Computed values

Calculations on a Mg dopant on a Tl site (Mg_Tl) in cubic Ca2 Li1 Tl1 (Fm-3m) (sublattice concentration 1/8) with DFT-PBEsol yield an energy of substitution of 1.22 eV.